Computed values

formula, case, functional, remark, transition level above valence band of amorphous InGaZnO4 (+2/0) [eV]
Zn_i at the a-SiO2/a-InGaZnO4 interface (model no. 2), "3.9 Å into the amorphous SiO2 from interface 2, bonded to 3 O at charge +2, unbonded at charge 0", r²SCAN, one site in one model; one charge is only metastable; a lower electronic state wasn't relaxed; not converged with the cell's size; its depth differs with its charge; the same calculation in HSE06 missed its lab check, 2.77